[derived from HSE06, and from the study of self-trapping (r²SCAN, with the carrier's self-interaction removed), with any spin-orbit correction] LiSr3TaO6 (R-3c): calculated bandgap with any SOC correction, minus the depth of the electron polaron level = 4.20 eV
[derived from HSE06, and from the study of self-trapping (r²SCAN, with the carrier's self-interaction removed), with any spin-orbit correction] ZrO2 (Pca21): calculated bandgap with any SOC correction, minus the depth of the electron polaron level = 4.52 eV
[derived from HSE06, and from the study of self-trapping (r²SCAN, with the carrier's self-interaction removed), with any spin-orbit correction] WMg3N4 (Pmn2_1): calculated bandgap with any SOC correction, minus the depth of the electron polaron level = 3.77 eV
[derived from HSE06, and from the study of self-trapping (r²SCAN, with the carrier's self-interaction removed), with any spin-orbit correction] Ti2ZrO6 (P1): calculated bandgap with any SOC correction, minus the depth of the electron polaron level = 3.21 eV
[derived from HSE06, and from the study of self-trapping (r²SCAN, with the carrier's self-interaction removed), with any spin-orbit correction] NaCsS3 (Cmc2_1): calculated bandgap with any SOC correction, minus the depth of the electron polaron level = 0.77 eV
[derived from HSE06, and from the study of self-trapping (r²SCAN+rVV10, with the carrier's self-interaction removed), with any spin-orbit correction] smirnite (Bi2O5Te): calculated bandgap with any SOC correction, minus the depth of the electron polaron level = 2.31 eV
[derived from HSE06, and from the study of self-trapping (r²SCAN, with the carrier's self-interaction removed), with any spin-orbit correction] Sr3GeO5 (I4cm): calculated bandgap with any SOC correction, minus the depth of the electron polaron level = 1.79 eV
[derived from HSE06, and from the study of self-trapping (r²SCAN+rVV10, with the carrier's self-interaction removed), with any spin-orbit correction] Ca3TeO6 (P2_1/c): calculated bandgap with any SOC correction, minus the depth of the electron polaron level = 3.02 eV
[derived from HSE06, and from the study of self-trapping (r²SCAN, with the carrier's self-interaction removed), with any spin-orbit correction] distorted-rutile NbO2 (I4_1/a): calculated bandgap with any SOC correction, minus the depth of the electron polaron level = 1.07 eV
[derived from HSE06, and from the study of self-trapping (r²SCAN, with the carrier's self-interaction removed), with any spin-orbit correction] Zr3SiO8 (I-42m): calculated bandgap with any SOC correction, minus the depth of the electron polaron level = 4.27 eV
[derived from HSE06, and from the study of self-trapping (r²SCAN, with the carrier's self-interaction removed), with any spin-orbit correction] Mo3K2O10 (C2/c): calculated bandgap with any SOC correction, minus the depth of the electron polaron level = 3.26 eV
[derived from HSE06, and from the study of self-trapping (r²SCAN, with the carrier's self-interaction removed), with any spin-orbit correction] CaV2O6 (C2/m): calculated bandgap with any SOC correction, minus the depth of the electron polaron level = 3.12 eV
[derived from HSE06, and from the study of self-trapping (r²SCAN, with the carrier's self-interaction removed), with any spin-orbit correction] Na2ZrS3 (C2/m): calculated bandgap with any SOC correction, minus the depth of the electron polaron level = 1.93 eV
[derived from HSE06, and from the study of self-trapping (r²SCAN, with the carrier's self-interaction removed), with any spin-orbit correction] Sn3Ba2S8 (Pc): calculated bandgap with any SOC correction, minus the depth of the electron polaron level = 1.08 eV
[derived from HSE06, and from the study of self-trapping (r²SCAN, with the carrier's self-interaction removed), with any spin-orbit correction] TiBa2Si2O8 (P4bm): calculated bandgap with any SOC correction, minus the depth of the electron polaron level = 3.46 eV
[derived from HSE06, and from the study of self-trapping (r²SCAN, with the carrier's self-interaction removed), with any spin-orbit correction] La2Ca3SrSb2O12 (P1): calculated bandgap with any SOC correction, minus the depth of the electron polaron level = 3.50 eV